{"formula": "Mg2Pd4SnSb", "sg": "R-3m", "case": "119Sn Mössbauer spectrum", "xc": "DFT (r2SCAN)", "isomer shift (IS) at the Sn site relative to CaSnO3 or SnO2 [mm/s]": 1.42, "quadrupolar splitting for Sn [mm/s]": 0.07, "electric field gradient V_zz at Sn [×10²¹ V/m²]": -0.79, "η_Q(Sn)": 0.00}